Calculations on Gd substituting for Mg (GdMg) in ordered Mg0.5Zn0.5O [No. 26] (atomically ordered alloy) with r2SCAN meta-GGA yield a distance from the Gd atom to its nearest neighbour, O (charge +1) of 2.16 Å and a displacement of the Gd atom from the lattice site (charge +1) of 0.08 Å.